Simulation summary

With DFT-r2SCAN, we obtain for orthorhombic FeNi2Cu intermetallic (Pmmm) a ΔHf of -0.04 eV per atom.
With r²SCAN+rVV10, we obtain for orthorhombic cerium gadolinium selenide CeGdSe3 (Pnma) a magnetization M of 0.20 μB/atom.
With DFT-r2SCAN, we obtain for TiV2Pt9 (P4/mmm) an electronic density of states at the Fermi level N(EF) of 0.68 per eV per atom.
With DFT-r2SCAN, we obtain for trigonal ytterbium aluminum carbide YbAl2C2 (P-3m1) a magnetization M of 0.03 μB/atom.
With r²SCAN+rVV10, we obtain for monoclinic rubidium lanthanum actinium selenide Rb2LaAcSe4 (P2/m) a mean Bader effective charge QB of Rb of 0.79 e, a mean Bader effective charge QB of La of 1.87 e, a mean Bader effective charge QB of Ac of 2.00 e and a mean Bader effective charge QB of Se of -1.36 e.
Calculations on cubic MoFe4Rh intermetallic (F-43m) with DFT-r2SCAN yield a ΔHf of 0.06 eV per atom.
In experiments on Pb(OH)I (Pnma), the density is 6.827 g/cm³ (iodolaurionite, single crystal, 288 K, specific gravity). With DFT-r2SCAN, we obtain for laurionite-type lead hydroxide iodide a shear elastic modulus of 11.2 GPa, an elastic modulus (E) of 29.2 GPa, a negative ratio of transverse to axial strain of 0.30, a calculated density of 6.59 g/cm3, an inverse volume compressibility of 24.5 GPa and a universal elastic anisotropy index of 0.19.
With r²SCAN+U, we obtain for monoclinic strontium uranium neptunium oxide Sr2UNpO6 (P2_1/c) an electron density-of-states effective mass of 1.7 m_0, an effective density of states for electrons at room temperature of 5.7e+19 per cm³, an energy offset of the next same-spin conduction band of 0.02 eV, a separation between the spin-up and spin-down conduction band minima of 0.41 eV, a mh* of 6.1 m_0 and a density-of-states mass md* for holes of 3.1 m_0.
Calculations on tetragonal Rb4FeTeCl12 (P4/mmm) with r²SCAN+U+rVV10 yield an electric field gradient Vzz at Rb of -1.38 ×10²¹ V/m², an asymmetry parameter of the electric field gradient at Rb of 0.31, a modulus of the rubidium nuclear quadrupole coupling e²Qq/h of 4.46 MHz, a highest pure quadrupole resonance frequency of rubidium of 2.26 MHz, an electric field gradient Vzz at Fe of -0.73 ×10²¹ V/m² and an asymmetry parameter of the electric field gradient at Fe of 0.00.
Calculations on monoclinic barium technetium fluoride Ba2TcF8 (C2/m) with DFT-r2SCAN yield a mean Bader basin volume V_Bader of Ba of 24.6 Å^3, a mean Bader basin volume V_Bader of Tc of 10.5 Å^3 and a mean Bader basin volume V_Bader of F of 16.5 Å^3.
Calculations on triclinic C12H12Na2O14Rb2 (P-1) with r²SCAN+rVV10 yield an elastic constant C11 of 47.6 GPa, an elastic constant C12 of 24.5 GPa, an elastic constant C13 of 16.7 GPa, an elastic constant C22 of 46.8 GPa, an elastic constant C23 of 13.7 GPa and an elastic constant C33 of 42.4 GPa.
Calculations on monoclinic La5Ge5Si2 (C2/m) with DFT-r2SCAN yield a CIELAB lightness L* of 77, an a* value of -1, a b* of 2 and a CIELAB chroma of 2.